Computed values

We ran r2SCAN meta-GGA on an O atom (bonded to 2 Ga and 1 Zn; 2.88 Å from the defect) at interstitial H (charge -1; as H on metal; nearest metals Zn at 1.7 Å, In at 1.9 Å, Ga at 3.1 Å, Ga at 3.4 Å and Zn at 3.4 Å) in low-density a-InGaZnO₄ (ρ = 5.53 g/cm³) (remark: not checked against measurements; a learned potential made the glass; usually not the lowest form at this charge; without the cell's charged background, about 0.2 eV higher per unit of positive charge; with the core hole its sign may differ) and found that its initial-state chemical shift of the O 1s binding energy from its mean in the defect-free film is 0.18 eV and its ΔE_B(O 1s, initial state) with respect to the same site in the defect-free cell is -0.04 eV.
When gaseous RuI(CO)4⁻ (anion of: tetracarbonyliodoruthenium) is calculated with ωB97M-V//ωB97X-D3(BJ), the ground-state 2S + 1 value is 1.
We ran CCSD(T)//ωB97X-D3(BJ) on the gas-phase dissociative electron attachment e⁻ + InCl(NMe2) → In(NMe2) + Cl⁻ (remark: not checked against measurements) and found that its 0 K thermochemical threshold energy is -1.21 eV.
We ran r2SCAN-D4//ωB97X-D3(BJ) on the vapor-phase conversion of MoO₂F₂ and Zn(C₂H₅)₂ into MoO₂(C₂H₅)F and Zn(C₂H₅)F by exchange of ligands (remark: not checked against measurements; the saddle lies below the separated products; a lower saddle may exist) and found that its enthalpy of the singlet transition state relative to the separated reactants at 298 K is -15.0 kJ mol⁻¹.
When the HF-promoted cleavage of the Si–F bond by H2O in aqueous Si(OSiH₃)(OH)₂–F (a model cluster for fluorinated SiO₂) (3 further explicit waters, etchant at 1 mol/L, an alternative to the lowest path found, associative path) is calculated with PBE0-D3(BJ)/SMD//B3LYP-D4 (remark: this method missed its lab check), the Gibbs free energy barrier at 25 °C (largest rise from the reactants or any preceding minimum) is 80.5 kJ mol⁻¹.
We ran transition-state theory on optB88-vdW//r2SCAN+rVV10 on the reaction Hf(NO3)4 → HfN4O12* (with its ring open) at a full inhibitor layer of butanethiol (bound by BuSH → C4H9S* + ½ H2; 5.7 per nm²), less one molecule per cell, on clean (0001) facet of Ru (1.57 nm² cell, gas at 10 Pa) (remark: not checked against measurements; from a constrained structure, not a true saddle; the inhibitors move aside, over an unknown barrier; the top may be a constrained point on the way into the layer; with estimated vibrations) and found that its log10(k_rev/s⁻¹) at 250 °C is 3.0 and its decadic logarithm of the reaction probability per incident molecule at 250 °C is 0.0.
We ran HSE06 hybrid DFT on Taᵢ in elemental silicon-I (charge +2, spin 3/2, about Td symmetry, nucleus: Si with 4 Si at 2.34 to 2.36 Å, 4.83 Å from the atom with the most spin, mean of 4 alike) (remark: sensitive to the k-mesh; rough, as it's sensitive to the k-mesh; the isotropic part lacks core polarization) and found that its ²⁹Si principal hyperfine coupling constant (smallest in magnitude) is -7.77 MHz, its ²⁹Si hyperfine parameter A_2 (principal values ordered by magnitude) is -7.77 MHz and its largest-magnitude principal component of A(²⁹Si) is -11.5 MHz.
We ran RPBE on r2SCAN geometries on W impurity in Nb₂N (niobium subnitride) (space group #162) (rich limits set by the pure elements or spontaneous vacancies, ignoring other compounds) (remark: not checked against measurements; a lower, disordered structure isn't counted; this route is in doubt) and found that its equilibrium E_a for interstitial diffusion from the ground-state site, Nb-rich is 7.32 eV and its equilibrium E_a for interstitial diffusion from the ground-state site, N-rich is 8.54 eV.
When the Hᵢ-Hᵢ associate in monoclinic hafnium dioxide (space group #14) (net spin 1 μB at charge -1 and 0 μB at charge -2, in a metastable form at charge -1) is calculated with HISS (remark: one charge is never the lowest (negative U); it has rearranged away from the named sites; the pair isn't bound at some charges; the host also self-traps holes; from an extrapolated curve; such barriers missed their lab check, and real ones can be far lower), the classical hole capture barrier at charge -2 from the configuration coordinate diagram is 0.61 eV.
When an F atom (bonded to W) of intact adsorbed WF6 on hydroxylated α-Al₂O₃(0001) surface with 15.3 bridging OH groups per nm² (coverage 0.73 per nm²) is calculated with PBEsol ΔSCF on r2SCAN+rVV10 geometries (remark: not checked against measurements; a bond of the surface opens; less sure, as electrons probably drifted into a level that the hole pulls down), the F 1s core-level shift with respect to W-bound F in gaseous WF₆ is -3.45 eV.
When gaseous AlMe2(NEt2) (name: (diethylamido)dimethylaluminium) is calculated with PBE0-D3(BJ)//ωB97X-D3(BJ) (remark: not checked against measurements; the ion is at best metastable), the adiabatic electron affinity is -0.13 eV and the VDE (anion) is 0.53 eV.
When the reaction Ru(tmm)(CO)3 → Ru(tmm)(CO)2* + CO (Ru(tmm)(CO)3 = tricarbonyl(trimethylenemethane)ruthenium) at a full inhibitor layer of aniline (bound by aniline + OH* → C6H6N* + H2O; 2.3 per nm²), less one molecule per cell, on hydroxylated m-ZrO₂(-111) slab carrying 4.5 bridging OH per nm² (1.33 nm² cell) is calculated with r2SCAN+rVV10 (remark: an unconfirmed saddle), the Bader charge of the reacting O atom at the transition state is -1.22 e, the Bader charge of the reacting Ru atom at the transition state is 0.90 e and the Bader charge of the reacting C atom at the transition state is 1.18 e.
We ran r2SCAN+SOC on TaNiTe2 (space group Pmna) (r2SCAN structure, axes c < b < a) (remark: without dispersion, so weakly bound layers or chains may lie too far apart) and found that its average Fermi velocity is 2.51 ×10⁵ m/s.
When hydrogen transfer from adsorbed CH₃CH₂CH₃ to the Si-terminated TiSi(210) surface (b < c < a setting) to form adsorbed CH₃CH₂CH₂ is calculated with RPBE//rev-vdW-DF2, the energy of the activated complex relative to the reactant in the gas phase is 1.50 eV.
When zinc blende AlN co-doped with 12.5% Zn and 12.5% Si on the cation sites (stress-free, one quasi-random Al36Zn6Si6N48 cell) is calculated with r2SCAN meta-GGA (remark: not checked against measurements), the ΔE vs. wurtzite (B4) is -12.1 meV per formula unit.
When oxygen vacancy with incorporated hydrogen near the interface between amorphous Al₂O₃ and the amorphous InGa₃Zn₂O₈ beneath it (2.6 Å into the amorphous InGa3Zn2O8 from interface 1) is calculated with TASK (remark: one site in one model; shallow levels aren't counted; the passivant doesn't stay bonded at the defect; includes a wider rearrangement of the stack), the lowest-formation-energy charge state with the Fermi level at the valence band edge of amorphous InGa₃Zn₂O₈ is 3 e and the q at E_F = E_CBM of amorphous InGa₃Zn₂O₈ is 1 e.
When the band of the Hf-Cl stretch of Cl bonded to Hf (one mode per cell) at the reacting site after the step N-H* + HfCl4 → N-HfCl3* + HCl on (10-10) face of AlN whose topmost Al atoms each carry one NH₂ and whose topmost N atoms each carry one H (0.9 nm² cell) is calculated with DFT (PBEsol) (remark: the product may have lower forms), the mean bond distance of the stretching bonds is 2.346 angstrom.
We ran RPBE + a Boltzmann size-effect model on LaPd (space group #63) (averaged over orientations, single crystal with fully diffuse surfaces) (remark: not checked against measurements; its bulk resistivity comes from a calculation that missed its lab check) and found that its ρ_film (5 nm, 295 K) is 34.9 μΩ-cm, its ρ_film (10 nm, 295 K) is 27.9 μΩ-cm, its ρ_film (20 nm, 295 K) is 24.3 μΩ-cm and its ρ_film (50 nm, 295 K) is 22.3 μΩ-cm.
We ran r2SCAN ΔSCF on r2SCAN+rVV10 geometries on a C atom (in C2H5; bonded to 2 H and C, and to Si of the surface) of reacted C2H4 (turned into C2H5 (with H from the slab, on Si)) on (100)-oriented Si₀.₅Ge₀.₅ in the 2×1 dimer reconstruction with one chemisorbed H at every dimer atom (coverage 0.82 per nm²) (remark: one random arrangement of the alloy; other products may be lower) and found that its carbon 1s ionisation energy referred to the adsorbate-free surface's vacuum level after calibration against a single measured line is 288.77 eV.
We ran r2SCAN+rVV10 on TiO₂ in the rutile structure with Ti partially replaced by Zn and Sb (1 and 2, respectively, in 8 formula units) (lowest arrangement found, stress-free, space group Imm2) (remark: not checked against measurements) and found that its largest oxygen shift from the ideal position is 0.10 angstrom.
We ran r2SCAN+rVV10 on H₂S adsorbed on GaN(0001) with OH on 3/4 of the top Ga atoms and H₂O on the remaining 1/4 (coverage 0.95 per nm², intact) (remark: the slab has an unscreened polarization field; the surface is metastable, as it has a lower form) and found that its shortest H···O hydrogen-bond distance (adsorbate S-H donor) is 2.04 angstrom and its largest change in sulfur-hydrogen bond length on adsorption is 0.013 angstrom.
We ran detailed balance with unit sticking on rev-vdW-DF2 on CH₃CH(CH₃)CH₃ on Al/Ni-terminated NiAl(110) (remark: this method missed its lab check on binding energies) and found that its log₁₀ of the desorption rate coefficient in s⁻¹ at 200 °C is 11.7, its log₁₀ of the desorption rate coefficient in s⁻¹ at 300 °C is 12.3 and its log₁₀ of the desorption rate coefficient in s⁻¹ at 400 °C is 12.6.
We ran rev-vdW-DF2 on the reaction C6H6* → cyclo[CCHCHCHCHCH]* + H* on Si-terminated C49-TiSi2(021) (axes a < c < b) (remark: this method missed its lab check) and found that its energy barrier for the surface reaction from the adsorbed initial state is 1.11 eV and its energy of the activated complex relative to the reactant in the gas phase is 0.62 eV.
We ran ωB97M-V/SMD//B3LYP-D4 with 12 explicit outer waters plus a DLPNO-CCSD(T) correction found without them on the inner-sphere complexation of [AlF(H₂O)₅]²⁺ with F⁻ in water to give [AlF₂(H₂O)₄]⁺ and H₂O (remark: the same calculation in ωB97M-V/SMD missed its lab check; the method's mean absolute error on like measurements is 2.3 log units) and found that its log10 K_assoc at T = 25 °C is 7.0.
When the fragmentation of gaseous Nb(NH₂)₃ into Nb(NH₂)₂ and NH₂⁻ upon electron capture is calculated with CCSD(T)//ωB97X-D3(BJ) (remark: not checked against measurements), the 0 K thermochemical threshold energy is 3.21 eV.
When adsorbed CH₃N(C)CH₂ on Ni(111) is calculated with r2SCAN+rVV10//rev-vdW-DF2 (remark: the same calculation in rev-vdW-DF2 missed its lab check), the formation energy relative to CH₄(g), NH₃(g) and H₂(g) is 3.87 eV.
We ran LAK on r2SCAN geometries on a Ga atom (bonded to 4 O at 1.81 to 1.91 Å) in In-Ga-Zn oxide (amorphous, 1:3:2 metal atomic ratio) (defect-free, quenched sample 3) (remark: such values missed their lab check; a learned potential made the glass) and found that its ⁷¹Ga C_Q is 17.9 MHz.
We ran RPBE on rescaled r2SCAN geometries on the bound H–vacancy pair, with the vacancy on the W site, in WN (tungsten mononitride) (space group #221) (H next to 3 W, host N displaced off the lattice sites) (remark: not checked against measurements) and found that its binding energy of interstitial hydrogen to the vacancy excluding ZPE (positive for attraction) is 0.63 eV and its zero-point-corrected vacancy binding energy E_bind of interstitial H (ZPE from r2SCAN, positive when binding is favorable) is 0.58 eV.
When gaseous TaF(OH) (name: fluoro(hydroxo)tantalum) is calculated with binary-encounter-Bethe (BEB) theory on Hartree-Fock orbitals with an ωB97M-V threshold (remark: not checked against measurements; Hartree-Fock's electronic state may differ from DFT's; a ground state's spin is unsure), the k_iz (Maxwellian, T_e = 2 eV) is 6.2e-16 m³/s, the k_iz (Maxwellian, T_e = 3 eV) is 3.3e-15 m³/s, the k_iz (Maxwellian, T_e = 5 eV) is 1.5e-14 m³/s and the k_iz (Maxwellian, T_e = 10 eV) is 6.3e-14 m³/s.
When the reaction Si-O + H2O → Si-OH + H-O of one molecule with one Si-O bond in Si₂₈B₆P₄O₇₅ model of BPSG with three B and two P for every 14 Si (lowest found in a search over such bonds) is calculated with r2SCAN+rVV10 (remark: this method missed its lab check on reaction energies; the glass is a bond-switching model), the E(product) − E(empty glass) − E(free molecule) is -0.70 eV.
When an isolated neutral H–Rh atom pair (lowest electronic state found, relative to the separate atoms) is calculated with scalar-relativistic Hartree-Fock (remark: not checked against measurements), the interaction energy at a separation of 0.25 Å is 593.9 eV, the interaction energy at a separation of 0.3 Å is 409.1 eV, the interaction energy at a separation of 0.35 Å is 288.9 eV, the interaction energy at a separation of 0.4 Å is 206.2 eV, the interaction energy at a separation of 0.45 Å is 148.4 eV and the interaction energy at a separation of 0.5 Å is 107.7 eV.
We ran r2SCAN-D4/SMD//B3LYP-D4 with no outer waters on the reaction of aqueous Sb(OH)₃ with C₂H₅NO₂ to form Sb(C₂H₄NO₂)(OH)₂(H₂O) (ligand, in any protonation state: glycinate) (remark: not checked against measurements, and ωB97M-V/SMD's mean absolute error on binding constants is 8.1 log units) and found that its decimal logarithm of the equilibrium constant K at 25 °C is -3.3.